Crystal, System, Functional, Remark, Result
clean α-Al₂O₃(0001) surface, "C atom (bonded to 4 F) of intact adsorbed CF4, 0.73 nm⁻² coverage", r2SCAN+rVV10, -, minimum C–F bond length 1.30 Å; largest bond length d(C–F) 1.40 Å; perpendicular height above the outermost heavy atom of the adsorbate-free substrate 2.9 Å
"Si(100)-(2×1), with one H on each dimer atom", "C atom (in C5H6F3O2; bonded to 3 F and C) of reacted trifluoroacetylacetone (enol) (turned into C5H6F3O2 (with H from the slab, on Si)), coverage 0.85 per nm²", r2SCAN+rVV10, other products may be lower, minimum C–F bond length 1.34 Å; largest bond length d(C–F) 1.35 Å; carbon–carbon bond length 1.53 Å; perpendicular height above the outermost heavy atom of the adsorbate-free substrate 2.9 Å